When CaIn2O4 (P21/m) is calculated with M05, the theoretical min. direct gap is 4.588 eV. In the lab, CaIn2O4 (Pnma) shows a band gap of 3.2 eV (powder, approximate, RuO2-loaded photocatalyst). When ZrNiSi2 (P4/nmm) is calculated with GGA-PBEsol, the resistivity ρ at 300 K is 23.3 μΩ cm. We ran MS2 on IrPdO4 (Cmmm) (+2.25% biaxial strain in the (001) plane) and found that its net magnetization is 0.20 Bohr magnetons per atom. When BaPtSn3 (I4mm) is calculated with HSE06 (remark: without LO-TO splitting), the top zone-centre optical mode is 171 cm^-1. When BaMg2Zn2 (I4/mmm) is calculated with MS-B86bl, the theoretical band gap is 0.00 eV. When BaMgO2 (P4/mmm) is calculated with LDA (VWN) (remark: doubtful: it includes the strain energy of another functional's geometry), the enthalpy of mixing ΔH_mix from the Fm-3m end members MgO and BaO is 635.9 meV per atom. When Ga5N3As2 (R3m) (at 2.5 GPa) is calculated with r²SCAN, the frequency of the lowest Γ-point optical mode (negative values denote imaginary frequencies) is 48.40 cm^-1. When ordered Cd0.25Hg0.25Zn0.5Te0.75Se0.25 (Cm) is calculated with PBE0, the theoretical band gap is 1.74 eV. We ran MACE-MPA-0 (machine-learned potential) on Hf4AuGeN2 (P-6m2) and found that its V/N is 15.6 Å^3/atom. We ran r²SCAN on CuSbS (Pmn21) and found that its ρ_calc is 6.123 g/cm³, its average nearest-neighbour interatomic distance is 2.431 Å, its unit-cell parameter a is 3.659 Å, its b-axis lattice constant is 5.198 Å, its lattice parameter c is 6.199 Å and its Cu-site bond length averaged over the 6 nearest neighbours is 2.561 Å. When TaNb2Mo3 (Cmmm) is calculated with HSE06, the density of electronic states g(E) within roughly 0.2 eV on either side of the Fermi level is 0.572 states/eV per atom. When ordered MgSi0.5Sn0.5 (I4/mmm) is calculated with LDA, the formation enthalpy is -0.02 eV atom⁻¹. We ran HSE06 on SrZn2In (F-43m) (on the lattice of SrMg2In) (remark: doubtful) and found that its mean Fermi velocity ⟨v_F⟩ is 8.672 10⁵ m/s. We ran GGA-PBEsol on Al3GaSiO8 (Cm) and found that its average high-frequency dielectric constant is 3.269 and its zero-frequency electronic refractive index (directional average) is 1.808. When Ru2CuAl3 (P4/mmm) is calculated with OFR2, the density of electronic states g(E) within roughly 0.2 eV on either side of the Fermi level is 0.339 states/eV per atom. When ordered Mn3In0.5Ga0.5C (Fm-3m) (-2% uniaxial strain along [001]) is calculated with GGA-PBEsol (remark: without LO-TO splitting), the top zone-centre optical mode is 780 cm^-1. We ran HSE06 on Ta2AlC (Cm) and found that its density of electronic states g(E) within roughly 0.4 eV on either side of the Fermi level is 0.252 states/eV per atom. We ran r²SCAN on CrAu5 (Pmmm) and found that its net magnetization is 0.00 Bohr magnetons per atom. We ran PET-OMat-S (machine-learned potential) on BaSrZnAs2 (Cmc21) and found that its Voigt–Reuss–Hill shear modulus is 21.16 GPa, its aggregate Young's modulus Y (VRH) is 53.50 GPa, its Poisson's ratio (Hill) is 0.265, its polycrystalline longitudinal sound velocity is 3.659 km s⁻¹, its polycrystalline transverse sound velocity is 2.070 km s⁻¹ and its Θ_D (elastic) is 221.6 K. We ran r2SCAN+rVV10 on Pt3Ga (R-3m) and found that its density of electronic states g(E) within roughly 0.4 eV on either side of the Fermi level is 0.567 states/eV per atom. We ran HISS on Y2CuIn (Fm-3m) and found that its theoretical band gap is 0.00 eV. We ran SevenNet-l3i5 (machine-learned potential) on MgPt2In (I4/mmm) and found that its V/N is 16.8 Å^3/atom. When CaAu2GeS2Se2 (C2) is calculated with GGA-PBEsol (remark: doubtful), the average high-frequency dielectric constant is 7.898 and the zero-frequency electronic refractive index (directional average) is 2.810. We ran PET-OMat-S (machine-learned potential) on TaTi2Mo9 (Immm) and found that its Voigt–Reuss–Hill shear modulus is 72.02 GPa, its aggregate Young's modulus Y (VRH) is 195.0 GPa, its highest Gamma-point phonon wavenumber of the calculated cell is 278.4 cm^-1, its enthalpy of mixing ΔH_mix from the Fm-3m end members TaMo3 and TiMo3 is -2.832 meV per atom, its Poisson's ratio (Hill) is 0.354 and its polycrystalline longitudinal sound velocity is 5.662 km s⁻¹.